DFT results

Calculations on RhCo2Al4 (space group #166) with PET-OMat-S (machine-learned potential) yield a c44 of 71.99 GPa, a Poisson's ratio (Voigt–Reuss–Hill average) of 0.267, an isotropic aggregate V_P of 6.585 km/s, a polycrystalline transverse sound velocity of 3.713 km/s and a Θ_D (elastic) of 514.7 K.
Calculations on BaPt2Zn4 (space group #136) with MACE-MPA-0 (machine-learned potential) yield a c44 of 32.34 GPa, a Poisson's ratio (Voigt–Reuss–Hill average) of 0.357, an isotropic aggregate V_P of 3.282 km/s, a polycrystalline transverse sound velocity of 1.549 km/s and a Θ_D (elastic) of 194.0 K.
Calculations on Co3Ag2Cu2 (space group I4mm) with EAM (force field) yield a c44 of 65.44 GPa, a Poisson's ratio (Voigt–Reuss–Hill average) of 0.357, an isotropic aggregate V_P of 4.523 km/s, a polycrystalline transverse sound velocity of 2.133 km/s and a Θ_D (elastic) of 301.3 K.
Calculations on GaTaO4 (space group I41md) with MACE-MPA-0 (machine-learned potential) yield a c44 of 94.10 GPa, a Poisson's ratio (Voigt–Reuss–Hill average) of 0.292, an isotropic aggregate V_P of 6.391 km/s, a polycrystalline transverse sound velocity of 3.465 km/s and a Θ_D (elastic) of 514.1 K.